DFT results

| formula | symmetry | case | theory | formation energy E_f [eV] |
|---|---|---|---|---|
| ordered CdS0.5Se0.5 | #156 | neutral cadmium vacancy (site 3 of 6), 36-atom cell, from the pure elements | PET-OMat-S (machine-learned potential) | 3.09 |